| compound | space group | case | theory | remark | result |
|---|---|---|---|---|---|
| interstitial O₂ in amorphous Ga-Zn-O (Ga:Zn = 5:1) | - | at a site beside a void where it rests at charge 0 as a triplet O2 molecule, with O bonded to Zn at 2.46 Å, and O bonded to no metal | DD-PBE0 | a learned potential made the glass; not checked against measurements, and a related check on crystals missed; one site in one model | effective correlation energy U 0.08 eV |
| Si dangling bond back-bonded to two Si and one O near the interface of the HfO₂/SiO₂/Si(001) stack | - | 0.6 Å into the Si from interface 1, the upper (001) face of Si against SiO2, total charge 0, reaction: Si-H + HF → Si-F + H2 | r²SCAN | one path at one site in one model; only H's modes are counted; not checked against measurements | zero-point correction to the forward barrier (with hydrogen) -0.082 eV; zero-point correction to the forward barrier (with deuterium) -0.058 eV; zero-point correction to the reverse barrier (with hydrogen) 0.039 eV; zero-point correction to the reverse barrier (with deuterium) 0.028 eV; zero-point correction to the reaction energy (with hydrogen) -0.121 eV; zero-point correction to the reaction energy (with deuterium) -0.085 eV |
| reorganized form of the bare monoclinic HfO₂ (001) facet after removal of 5.7 O/nm² and addition of 2 F in place of each | - | reaction O(surface) + F2(g) → 2 F(surface) + 1/2 O2(g), 1.05 nm² cell | RPBE//r2SCAN+rVV10 | not checked against measurements | mean reaction energy (from zero up to this coverage) -4.81 eV |
| gaseous Si(O)Me | - | name: methyloxosilicon | ωB97M-V//ωB97X-D3(BJ) | - | O 2p share of the extra electron's orbital in the relaxed anion 27 %; Si 3p share of the extra electron's orbital in the relaxed anion 24 %; Si 3s share of the extra electron's orbital in the relaxed anion 22 %; C 2p share of the extra electron's orbital in the relaxed anion 12 %; share of the extra electron's orbital in the relaxed anion that lies outside the free atoms' occupied shells 8 %; root-mean-square radius of the extra electron's orbital in the relaxed anion 1.9 Å |
| an isolated pair of neutral P and Br atoms | - | lowest electronic state found, spin-unrestricted | scalar-relativistic r2SCAN | - | net number of unpaired spins (0.5 Å apart) 4; net number of unpaired spins (0.6 Å apart) 4; net number of unpaired spins (0.7 Å apart) 2; net number of unpaired spins (0.8 Å apart) 2; net number of unpaired spins (0.9 Å apart) 2; net number of unpaired spins (1 Å apart) 2 |
| W(110) with 8.0 F per nm² on its terrace | - | etch step *WOF2 + *F → WOF3(g) (the W is an adatom, and takes F from the terrace), 1.13 nm² cell | r2SCAN+rVV10 | the saddle may be that of another motion | Bader charge of the reacting F atom at the transition state -0.70 e |
| α-Al₂O₃(0001) (initially bare) at a coverage of 15.3 HCl/nm² | - | 1.37 nm² cell | HSE06//r2SCAN+rVV10 | a rebuilt layer, which a real surface needn't reach | shift of the vacuum level from the unmodified surface (against the potential deep in the slab) 2.93 eV |
| D022 NbPd3 | I4/mmm | averaged over orientations, single crystal with fully diffuse surfaces | r2SCAN + spin-orbit coupling + a Boltzmann size-effect model | not checked against measurements; its bulk resistivity comes from a calculation that missed its lab check | thin-film resistivity at 295 K (5 nm thick) 28.7 μΩ cm; thin-film resistivity at 295 K (10 nm thick) 21.6 μΩ cm; thin-film resistivity at 295 K (20 nm thick) 17.7 μΩ cm; thin-film resistivity at 295 K (50 nm thick) 15.4 μΩ cm |
| TiO₂ in the rutile structure with Ta on 2 of the Ti sites and N on 2 of the O sites in 8 formula units | - | lowest arrangement found, stress-free, space group P1, the ideal rutile cell's axes a ≤ b, single domain at 0 K and fixed strain | PBEsol | the same calculation in r2SCAN+rVV10 missed its lab check; the cell is polar, so this may be a frozen ferroelectric's response; undoped rutile TiO2 comes out much too soft | permittivity between fields of ±1 MV/cm (along b) 169; polarization induced by 1 MV/cm (along b, in the stiffer sense) 12.84 μC/cm²; energy density stored at 1 MV/cm (along b, in the stiffer sense) 5.92 J/cm³; polarization induced by 1 MV/cm (along b, in the softer sense) 16.86 μC/cm²; energy density stored at 1 MV/cm (along b, in the softer sense) 8.48 J/cm³ |
| GaAs(100)-(2×2), ending in As-S pairs | - | surface As atom (bonded to S and 2 Ga; level with the surface's top heavy atom; one of 4 alike) | HSE06 ΔSCF on r2SCAN+rVV10 geometries | its lab check passed, but had no case like this; its calibration, in a metal, may not carry over | core-level As 3d5/2 binding energy (from the vacuum level, calibrated to one measured line) 46.53 eV |
| aqueous-phase scission of the tantalum–oxygen bond in TaO(OH)₂-OTaO(OH)₂ (a molecular model for Ta₂O₅) by the OH⁻ ion | - | 3 further explicit waters, etchant at 1 mol/L, hydrolysis | ωB97M-V/SMD//B3LYP-D4 | this method missed its lab check; the metal has fewer neighbors than in many solids, so may react far more easily than its film; the metal may hold too few waters; ωB97M-V's barriers on metals are below measured ones; forms with a further bridge, which can be much lower, were left out | Gibbs energy barrier at 25 °C (largest rise from the reactants or any minimum reached first) 76.2 kJ/mol; log10 of the Eyring rate per bond in s⁻¹ (25 °C, 1 mol/L of etchant) -0.6 |
| amorphous In-Ga-Zn-O (In:Ga:Zn = 4:2:3) | - | Zn atom (bonded to 4 O; 2.45 Å from the defect) at interstitial H (charge +1; as a hydroxyl; nearest metals Zn at 2.4 Å, In at 2.5 Å, Zn at 2.6 Å, In at 2.7 Å and Ga at 3.0 Å) | LAK on r2SCAN geometries | such values missed their lab check; a learned potential made the glass | quadrupole coupling C_Q of ⁶⁷Zn 44.8 MHz |